Computed values

[PET-OMat-S (machine-learned potential)] Cs2CaMnBr6 [P-3m1]: lowest optical phonon at the zone centre (negative if imaginary) = 18.12 cm⁻¹